First-principles data

tetragonal TaAs (I4<sub>1</sub>md), (110)-oriented surface, 6.1 Å film | r²SCAN | mean distance to the nearest neighbour 2.577 Å | distance between the film's outermost nuclei 5.174 Å | shortest distance between two atoms 2.480 Å
orthorhombic AgCuAl (Imm2), (100)-oriented surface, 9.1 Å film | optB86b-vdW (remark: doubtful: it includes the strain energy of another functional's geometry) | surface energy 1.53 J/m²
rhombohedral TaS<sub>2</sub> (R-3m), 2D slab, 4 layers | r2SCAN+D3(BJ) | density of states within about 0.2 eV of the Fermi level 0.511 states/eV per atom
MnP-type PdSi (Pnma), (001)-oriented surface, 9.2 Å film | GGA-PBE | work function 4.63 eV
orthorhombic Mg<sub>10</sub>InAs (Amm2) | GGA-PBEsol | formation energy -0.06 eV per atom
zincblende AlAs (F-43m), (110)-oriented surface, 6.0 Å film | GGA-PBE | ionization energy 5.22 eV; vs experimental value: AlAs (F-43m): ionisation energy 6 eV
tetragonal Mg<sub>2</sub>GeO<sub>4</sub> (I-42d) | GGA-PBEsol (remark: doubtful) | hole mass (harmonic mean over directions) 3.086 m_e
Cu<sub>3</sub>Al<sub>2</sub>, slab model of the (001) surface, about 10 Å thick ({103} on the underlying tetragonal axes), with Sn for the outermost Al | GGA-PBEsol | mean distance to the nearest neighbour 2.477 Å | height between the outermost atoms 9.576 Å | distance from a replaced site to the nearest atom of the rest of the film 2.552 Å